Calculations on Zr incorporated on the Si sublattice (Zr(Si)) in 4H-SiC (1×10²⁰ cm⁻³ neutral defects on silicon k sites in 4H) with r2SCAN + T-matrix and Boltzmann transport (remark: this method missed its lab check) yield a mean phonon-defect scattering rate τ⁻¹ at 2 THz from the mass perturbation VM alone of 0.43 ns⁻¹, a mean phonon-defect scattering rate τ⁻¹ at 3 THz from the mass perturbation VM alone of 2.9 ns⁻¹, a mean phonon-defect scattering rate τ⁻¹ at 4 THz from the mass perturbation VM alone of 15 ns⁻¹, a mean phonon-defect scattering rate τ⁻¹ at 6 THz from the mass perturbation VM alone of 290 ns⁻¹, a mean phonon-defect scattering rate τ⁻¹ at 8 THz from the mass perturbation VM alone of 97 ns⁻¹ and a mean phonon-defect scattering rate τ⁻¹ at 12 THz from the mass perturbation VM alone of 59 ns⁻¹.

With PBEsol (partly with r2SCAN force constants) + T-matrix and Boltzmann transport, we obtain for Sb incorporated on the Si sublattice (Sb(Si)) in zinc blende Ge₀.₅Si₀.₅ (ordered structure, +1 charge state, defect concentration 1×10²⁰ cm⁻³, electron-phonon scattering neglected) (remark: the same calculation in r2SCAN missed its lab check on dopants that give free carriers; the real, disordered material conducts heat much less well) a mean phonon-defect scattering rate τ⁻¹ at 0.5 THz from the mass perturbation VM alone of 0.021 ns⁻¹, a mean phonon-defect scattering rate τ⁻¹ at 1 THz from the mass perturbation VM alone of 0.43 ns⁻¹, a mean phonon-defect scattering rate τ⁻¹ at 1.5 THz from the mass perturbation VM alone of 4.0 ns⁻¹, a mean phonon-defect scattering rate τ⁻¹ at 2 THz from the mass perturbation VM alone of 52 ns⁻¹, a mean phonon-defect scattering rate τ⁻¹ at 3 THz from the mass perturbation VM alone of 29 ns⁻¹ and a mean phonon-defect scattering rate τ⁻¹ at 4 THz from the mass perturbation VM alone of 23 ns⁻¹.

Calculations on As incorporated on the P sublattice (As(P)) in zinc blende InP (charge state 0, 1×10²⁰ defects per cm³) with HSE06 (partly with r2SCAN force constants) + T-matrix and Boltzmann transport (remark: the same calculation in r2SCAN missed its lab check) yield a mean phonon-defect scattering rate τ⁻¹ at 0.5 THz from the mass perturbation VM alone of 0.0068 ns⁻¹, a mean phonon-defect scattering rate τ⁻¹ at 1 THz from the mass perturbation VM alone of 0.15 ns⁻¹, a mean phonon-defect scattering rate τ⁻¹ at 1.5 THz from the mass perturbation VM alone of 1.5 ns⁻¹, a mean phonon-defect scattering rate τ⁻¹ at 2 THz from the mass perturbation VM alone of 6.1 ns⁻¹ and a mean phonon-defect scattering rate τ⁻¹ at 3 THz from the mass perturbation VM alone of 2.7 ns⁻¹.

With PBEsol (partly with r2SCAN force constants) + T-matrix and Boltzmann transport, we obtain for N on O's site in monoclinic HfO2 in P21/c (threefold O site, charge -1, no free-carrier scattering, 1e20 defects/cm³) (remark: the same calculation in r2SCAN missed its lab check on dopants that give free carriers; the host's anharmonic force constants fit less well than usual) a mean phonon-defect scattering rate τ⁻¹ at 1.5 THz from the mass perturbation VM alone of 0.00016 ns⁻¹, a mean phonon-defect scattering rate τ⁻¹ at 2 THz from the mass perturbation VM alone of 0.00048 ns⁻¹, a mean phonon-defect scattering rate τ⁻¹ at 3 THz from the mass perturbation VM alone of 0.0029 ns⁻¹, a mean phonon-defect scattering rate τ⁻¹ at 4 THz from the mass perturbation VM alone of 0.019 ns⁻¹, a mean phonon-defect scattering rate τ⁻¹ at 6 THz from the mass perturbation VM alone of 0.31 ns⁻¹ and a mean phonon-defect scattering rate τ⁻¹ at 8 THz from the mass perturbation VM alone of 5.7 ns⁻¹.

With r2SCAN + T-matrix and Boltzmann transport, we obtain for C incorporated on the Al sublattice (C(Al)) in cubic AlAs (neutral charge state, 1 unpaired electron, defect concentration 1 × 10²⁰ cm⁻³) (remark: this method missed its lab check; leaves out scattering by the defect's spin or reorientation; the change in the bonds probably reaches beyond the atoms calculated) a mean phonon-defect scattering rate τ⁻¹ at 0.5 THz from the mass perturbation VM alone of 0.00062 ns⁻¹, a mean phonon-defect scattering rate τ⁻¹ at 1 THz from the mass perturbation VM alone of 0.011 ns⁻¹, a mean phonon-defect scattering rate τ⁻¹ at 1.5 THz from the mass perturbation VM alone of 0.062 ns⁻¹, a mean phonon-defect scattering rate τ⁻¹ at 2 THz from the mass perturbation VM alone of 0.26 ns⁻¹, a mean phonon-defect scattering rate τ⁻¹ at 3 THz from the mass perturbation VM alone of 2.6 ns⁻¹ and a mean phonon-defect scattering rate τ⁻¹ at 4 THz from the mass perturbation VM alone of 3.7 ns⁻¹.

With PBEsol (partly with r2SCAN force constants) + T-matrix and Boltzmann transport, we obtain for Al incorporated on the Ga sublattice (Al(Ga)) in zinc blende GaAs (charge state 0, 1×10²⁰ defects per cm³) (remark: the same calculation in r2SCAN missed its lab check) a mean phonon-defect scattering rate τ⁻¹ at 0.5 THz from the mass perturbation VM alone of 0.0050 ns⁻¹, a mean phonon-defect scattering rate τ⁻¹ at 1 THz from the mass perturbation VM alone of 0.094 ns⁻¹, a mean phonon-defect scattering rate τ⁻¹ at 1.5 THz from the mass perturbation VM alone of 0.72 ns⁻¹, a mean phonon-defect scattering rate τ⁻¹ at 2 THz from the mass perturbation VM alone of 4.5 ns⁻¹, a mean phonon-defect scattering rate τ⁻¹ at 3 THz from the mass perturbation VM alone of 25 ns⁻¹ and a mean phonon-defect scattering rate τ⁻¹ at 4 THz from the mass perturbation VM alone of 4.0 ns⁻¹.

Calculations on C incorporated on the Al sublattice (C(Al)) in B3 AlP (charge state +1, free-carrier scattering neglected, defect concentration 1 × 10²⁰ cm⁻³) with PBEsol (partly with r2SCAN force constants) + T-matrix and Boltzmann transport (remark: the same calculation in r2SCAN missed its lab check on dopants that give free carriers) yield a mean phonon-defect scattering rate τ⁻¹ at 1 THz from the mass perturbation VM alone of 0.013 ns⁻¹, a mean phonon-defect scattering rate τ⁻¹ at 1.5 THz from the mass perturbation VM alone of 0.069 ns⁻¹, a mean phonon-defect scattering rate τ⁻¹ at 2 THz from the mass perturbation VM alone of 0.25 ns⁻¹, a mean phonon-defect scattering rate τ⁻¹ at 3 THz from the mass perturbation VM alone of 2.2 ns⁻¹, a mean phonon-defect scattering rate τ⁻¹ at 4 THz from the mass perturbation VM alone of 12 ns⁻¹ and a mean phonon-defect scattering rate τ⁻¹ at 6 THz from the mass perturbation VM alone of 39 ns⁻¹.

Calculations on P incorporated on the N sublattice (P(N)) in wurtzite AlN (charge state 0, 1×10²⁰ defects per cm³) with HSE06 (partly with r2SCAN force constants) + T-matrix and Boltzmann transport (remark: the same calculation in r2SCAN missed its lab check) yield a mean phonon-defect scattering rate τ⁻¹ at 2 THz from the mass perturbation VM alone of 0.047 ns⁻¹, a mean phonon-defect scattering rate τ⁻¹ at 3 THz from the mass perturbation VM alone of 0.25 ns⁻¹, a mean phonon-defect scattering rate τ⁻¹ at 4 THz from the mass perturbation VM alone of 0.90 ns⁻¹, a mean phonon-defect scattering rate τ⁻¹ at 6 THz from the mass perturbation VM alone of 7.1 ns⁻¹, a mean phonon-defect scattering rate τ⁻¹ at 8 THz from the mass perturbation VM alone of 20 ns⁻¹ and a mean phonon-defect scattering rate τ⁻¹ at 12 THz from the mass perturbation VM alone of 12 ns⁻¹.

With PBEsol (partly with r2SCAN force constants) + T-matrix and Boltzmann transport, we obtain for Nb incorporated on the Ga sublattice (Nb(Ga)) in β-Ga₂O₃ (q = +2 defects on Ga(oct) sites at 1E20/cm³, excl. free-carrier scattering) (remark: the same calculation in r2SCAN missed its lab check on dopants that give free carriers) a mean phonon-defect scattering rate τ⁻¹ at 1.5 THz from the mass perturbation VM alone of 0.061 ns⁻¹, a mean phonon-defect scattering rate τ⁻¹ at 2 THz from the mass perturbation VM alone of 0.26 ns⁻¹, a mean phonon-defect scattering rate τ⁻¹ at 3 THz from the mass perturbation VM alone of 1.9 ns⁻¹, a mean phonon-defect scattering rate τ⁻¹ at 4 THz from the mass perturbation VM alone of 7.7 ns⁻¹ and a mean phonon-defect scattering rate τ⁻¹ at 6 THz from the mass perturbation VM alone of 4.3 ns⁻¹.

Calculations on Mo on B's site in zinc-blende BP in F-43m (charge -1, no free-carrier scattering, 1e20 defects/cm³) with PBEsol (partly with r2SCAN force constants) + T-matrix and Boltzmann transport (remark: the same calculation in r2SCAN missed its lab check on dopants that give free carriers; from a small supercell, whose images affect the defect strongly) yield a mean phonon-defect scattering rate τ⁻¹ at 1.5 THz from the mass perturbation VM alone of 0.34 ns⁻¹, a mean phonon-defect scattering rate τ⁻¹ at 2 THz from the mass perturbation VM alone of 1.3 ns⁻¹, a mean phonon-defect scattering rate τ⁻¹ at 3 THz from the mass perturbation VM alone of 12 ns⁻¹, a mean phonon-defect scattering rate τ⁻¹ at 4 THz from the mass perturbation VM alone of 120 ns⁻¹, a mean phonon-defect scattering rate τ⁻¹ at 6 THz from the mass perturbation VM alone of 130 ns⁻¹ and a mean phonon-defect scattering rate τ⁻¹ at 8 THz from the mass perturbation VM alone of 72 ns⁻¹.

With HSE06 (partly with r2SCAN force constants) + T-matrix and Boltzmann transport, we obtain for Ge on Si's site in diamond cubic Si in Fd-3m (neutral, 1e20 defects/cm³) (remark: the same calculation in r2SCAN missed its lab check) a mean phonon-defect scattering rate τ⁻¹ at 1 THz from the mass perturbation VM alone of 0.071 ns⁻¹, a mean phonon-defect scattering rate τ⁻¹ at 1.5 THz from the mass perturbation VM alone of 0.43 ns⁻¹, a mean phonon-defect scattering rate τ⁻¹ at 2 THz from the mass perturbation VM alone of 1.8 ns⁻¹, a mean phonon-defect scattering rate τ⁻¹ at 3 THz from the mass perturbation VM alone of 35 ns⁻¹, a mean phonon-defect scattering rate τ⁻¹ at 4 THz from the mass perturbation VM alone of 80 ns⁻¹ and a mean phonon-defect scattering rate τ⁻¹ at 6 THz from the mass perturbation VM alone of 38 ns⁻¹.

Calculations on Y on Al's site in α-Al2O3 in R-3c (neutral, 1e20 defects/cm³) with r2SCAN + T-matrix and Boltzmann transport (remark: this method missed its lab check) yield a mean phonon-defect scattering rate τ⁻¹ at 2 THz from the mass perturbation VM alone of 0.46 ns⁻¹, a mean phonon-defect scattering rate τ⁻¹ at 3 THz from the mass perturbation VM alone of 3.4 ns⁻¹, a mean phonon-defect scattering rate τ⁻¹ at 4 THz from the mass perturbation VM alone of 20 ns⁻¹, a mean phonon-defect scattering rate τ⁻¹ at 6 THz from the mass perturbation VM alone of 210 ns⁻¹, a mean phonon-defect scattering rate τ⁻¹ at 8 THz from the mass perturbation VM alone of 85 ns⁻¹ and a mean phonon-defect scattering rate τ⁻¹ at 12 THz from the mass perturbation VM alone of 41 ns⁻¹.

With r2SCAN + T-matrix and Boltzmann transport, we obtain for P incorporated on the Be sublattice (P(Be)) in wurtzite BeO (charge state +3, free-carrier scattering neglected, defect concentration 1 × 10²⁰ cm⁻³) (remark: this method missed its lab check on dopants that give free carriers) a mean phonon-defect scattering rate τ⁻¹ at 3 THz from the mass perturbation VM alone of 0.34 ns⁻¹, a mean phonon-defect scattering rate τ⁻¹ at 4 THz from the mass perturbation VM alone of 1.3 ns⁻¹, a mean phonon-defect scattering rate τ⁻¹ at 6 THz from the mass perturbation VM alone of 12 ns⁻¹, a mean phonon-defect scattering rate τ⁻¹ at 8 THz from the mass perturbation VM alone of 90 ns⁻¹, a mean phonon-defect scattering rate τ⁻¹ at 12 THz from the mass perturbation VM alone of 53 ns⁻¹ and a mean phonon-defect scattering rate τ⁻¹ at 16 THz from the mass perturbation VM alone of 76 ns⁻¹.

Calculations on F on As's site in cubic BAs in F-43m (neutral, F relaxed off the site, 1e20 defects/cm³) with r2SCAN + T-matrix and Boltzmann transport (remark: this method missed its lab check) yield a mean phonon-defect scattering rate τ⁻¹ at 1.5 THz from the mass perturbation VM alone of 0.12 ns⁻¹, a mean phonon-defect scattering rate τ⁻¹ at 2 THz from the mass perturbation VM alone of 0.36 ns⁻¹, a mean phonon-defect scattering rate τ⁻¹ at 3 THz from the mass perturbation VM alone of 1.8 ns⁻¹, a mean phonon-defect scattering rate τ⁻¹ at 4 THz from the mass perturbation VM alone of 6.1 ns⁻¹, a mean phonon-defect scattering rate τ⁻¹ at 6 THz from the mass perturbation VM alone of 36 ns⁻¹ and a mean phonon-defect scattering rate τ⁻¹ at 8 THz from the mass perturbation VM alone of 58 ns⁻¹.

Calculations on H incorporated on the As sublattice (H(As)) in cubic InAs in F-43m, cubic (defect charge +2, off-center H resembling an interstitial next to a vacancy, scattering by free carriers excluded, 1e20 defects per cm³) with HSE06 (partly with r2SCAN force constants) + T-matrix and Boltzmann transport (remark: the same calculation in r2SCAN missed its lab check on dopants that give free carriers) yield a mean phonon-defect scattering rate τ⁻¹ at 0.5 THz from the mass perturbation VM alone of 0.022 ns⁻¹, a mean phonon-defect scattering rate τ⁻¹ at 1 THz from the mass perturbation VM alone of 0.41 ns⁻¹, a mean phonon-defect scattering rate τ⁻¹ at 1.5 THz from the mass perturbation VM alone of 3.8 ns⁻¹ and a mean phonon-defect scattering rate τ⁻¹ at 2 THz from the mass perturbation VM alone of 14 ns⁻¹.

Calculations on As on Zn's site in ZnInGaO4 in R3m (ordered model, charge +3, no free-carrier scattering, 1e20 defects/cm³) with HSE06 (partly with r2SCAN force constants) + T-matrix and Boltzmann transport (remark: the same calculation in r2SCAN missed its lab check on dopants that give free carriers; the real, disordered material conducts heat much less well) yield a mean phonon-defect scattering rate τ⁻¹ at 0.5 THz from the mass perturbation VM alone of 0.00010 ns⁻¹, a mean phonon-defect scattering rate τ⁻¹ at 1 THz from the mass perturbation VM alone of 0.0018 ns⁻¹, a mean phonon-defect scattering rate τ⁻¹ at 1.5 THz from the mass perturbation VM alone of 0.010 ns⁻¹, a mean phonon-defect scattering rate τ⁻¹ at 2 THz from the mass perturbation VM alone of 0.044 ns⁻¹, a mean phonon-defect scattering rate τ⁻¹ at 3 THz from the mass perturbation VM alone of 0.63 ns⁻¹ and a mean phonon-defect scattering rate τ⁻¹ at 4 THz from the mass perturbation VM alone of 2.9 ns⁻¹.

With r2SCAN + T-matrix and Boltzmann transport, we obtain for Al on Si's site in β-Si3N4 in P63/m (charge -1, no free-carrier scattering, 1e20 defects/cm³) (remark: this method missed its lab check on dopants that give free carriers; this method makes the pure crystal's conductivity far too high) a mean phonon-defect scattering rate τ⁻¹ at 2 THz from the mass perturbation VM alone of 0.00020 ns⁻¹, a mean phonon-defect scattering rate τ⁻¹ at 3 THz from the mass perturbation VM alone of 0.0014 ns⁻¹, a mean phonon-defect scattering rate τ⁻¹ at 4 THz from the mass perturbation VM alone of 0.0034 ns⁻¹, a mean phonon-defect scattering rate τ⁻¹ at 6 THz from the mass perturbation VM alone of 0.023 ns⁻¹, a mean phonon-defect scattering rate τ⁻¹ at 8 THz from the mass perturbation VM alone of 0.086 ns⁻¹ and a mean phonon-defect scattering rate τ⁻¹ at 12 THz from the mass perturbation VM alone of 0.12 ns⁻¹.

With HSE06 (partly with r2SCAN force constants) + T-matrix and Boltzmann transport, we obtain for vanadium on a lattice site in cubic diamond (C) (defect charge +1, V in a relaxed off-site position, scattering by free carriers excluded, 1e20 defects per cm³) (remark: the same calculation in r2SCAN missed its lab check on dopants that give free carriers; from a small supercell, whose images affect the defect strongly) a mean phonon-defect scattering rate τ⁻¹ at 4 THz from the mass perturbation VM alone of 0.51 ns⁻¹, a mean phonon-defect scattering rate τ⁻¹ at 6 THz from the mass perturbation VM alone of 3.6 ns⁻¹, a mean phonon-defect scattering rate τ⁻¹ at 8 THz from the mass perturbation VM alone of 20 ns⁻¹, a mean phonon-defect scattering rate τ⁻¹ at 12 THz from the mass perturbation VM alone of 340 ns⁻¹, a mean phonon-defect scattering rate τ⁻¹ at 16 THz from the mass perturbation VM alone of 100 ns⁻¹ and a mean phonon-defect scattering rate τ⁻¹ at 24 THz from the mass perturbation VM alone of 73 ns⁻¹.

With HSE06 (partly with r2SCAN force constants) + T-matrix and Boltzmann transport, we obtain for As on In's site in bixbyite In2O3 in Ia-3 (S6-symmetric In site, charge +2, no free-carrier scattering, 1e20 defects/cm³) (remark: the same calculation in r2SCAN missed its lab check on dopants that give free carriers) a mean phonon-defect scattering rate τ⁻¹ at 0.5 THz from the mass perturbation VM alone of 0.0018 ns⁻¹, a mean phonon-defect scattering rate τ⁻¹ at 1 THz from the mass perturbation VM alone of 0.027 ns⁻¹, a mean phonon-defect scattering rate τ⁻¹ at 1.5 THz from the mass perturbation VM alone of 0.14 ns⁻¹, a mean phonon-defect scattering rate τ⁻¹ at 2 THz from the mass perturbation VM alone of 0.50 ns⁻¹, a mean phonon-defect scattering rate τ⁻¹ at 3 THz from the mass perturbation VM alone of 5.8 ns⁻¹ and a mean phonon-defect scattering rate τ⁻¹ at 4 THz from the mass perturbation VM alone of 14 ns⁻¹.

With HSE06 (partly with r2SCAN force constants) + T-matrix and Boltzmann transport, we obtain for Si incorporated on the Sn sublattice (Si(Sn)) in tetragonal rutile SnO₂ (charge state 0, 1×10²⁰ defects per cm³) (remark: the same calculation in r2SCAN missed its lab check) a mean phonon-defect scattering rate τ⁻¹ at 1.5 THz from the mass perturbation VM alone of 0.41 ns⁻¹, a mean phonon-defect scattering rate τ⁻¹ at 2 THz from the mass perturbation VM alone of 1.3 ns⁻¹, a mean phonon-defect scattering rate τ⁻¹ at 3 THz from the mass perturbation VM alone of 7.3 ns⁻¹, a mean phonon-defect scattering rate τ⁻¹ at 4 THz from the mass perturbation VM alone of 26 ns⁻¹, a mean phonon-defect scattering rate τ⁻¹ at 6 THz from the mass perturbation VM alone of 58 ns⁻¹ and a mean phonon-defect scattering rate τ⁻¹ at 8 THz from the mass perturbation VM alone of 33 ns⁻¹.

With r2SCAN + T-matrix and Boltzmann transport, we obtain for Sb on Zn's site in wurtzite ZnO in P63mc (charge +3, no free-carrier scattering, 1e20 defects/cm³) (remark: this method missed its lab check on dopants that give free carriers; the change in the bonds probably reaches beyond the atoms calculated; the longest shear waves are probably too slow) a mean phonon-defect scattering rate τ⁻¹ at 0.5 THz from the mass perturbation VM alone of 0.0095 ns⁻¹ and a mean phonon-defect scattering rate τ⁻¹ at 1 THz from the mass perturbation VM alone of 0.16 ns⁻¹.

Calculations on Hf incorporated on the Mg sublattice (Hf(Mg)) in B1 MgO (charge state +2, free-carrier scattering neglected, defect concentration 1 × 10²⁰ cm⁻³) with PBEsol (partly with r2SCAN force constants) + T-matrix and Boltzmann transport (remark: the same calculation in r2SCAN missed its lab check on dopants that give free carriers) yield a mean phonon-defect scattering rate τ⁻¹ at 2 THz from the mass perturbation VM alone of 9.9 ns⁻¹, a mean phonon-defect scattering rate τ⁻¹ at 3 THz from the mass perturbation VM alone of 400 ns⁻¹, a mean phonon-defect scattering rate τ⁻¹ at 4 THz from the mass perturbation VM alone of 200 ns⁻¹, a mean phonon-defect scattering rate τ⁻¹ at 6 THz from the mass perturbation VM alone of 46 ns⁻¹, a mean phonon-defect scattering rate τ⁻¹ at 8 THz from the mass perturbation VM alone of 25 ns⁻¹ and a mean phonon-defect scattering rate τ⁻¹ at 12 THz from the mass perturbation VM alone of 20 ns⁻¹.

With HSE06 (partly with r2SCAN force constants) + T-matrix and Boltzmann transport, we obtain for Au on a lattice site (Au(Ge)) in diamond-cubic Ge (charge state -1, free-carrier scattering neglected, defect concentration 1 × 10²⁰ cm⁻³) (remark: the same calculation in r2SCAN missed its lab check on dopants that give free carriers; rough, as its electronic state depends on the k-points; the force constants are rough) a mean phonon-defect scattering rate τ⁻¹ at 0.5 THz from the mass perturbation VM alone of 0.033 ns⁻¹, a mean phonon-defect scattering rate τ⁻¹ at 1 THz from the mass perturbation VM alone of 0.77 ns⁻¹, a mean phonon-defect scattering rate τ⁻¹ at 1.5 THz from the mass perturbation VM alone of 11 ns⁻¹, a mean phonon-defect scattering rate τ⁻¹ at 2 THz from the mass perturbation VM alone of 69 ns⁻¹, a mean phonon-defect scattering rate τ⁻¹ at 3 THz from the mass perturbation VM alone of 24 ns⁻¹ and a mean phonon-defect scattering rate τ⁻¹ at 4 THz from the mass perturbation VM alone of 10 ns⁻¹.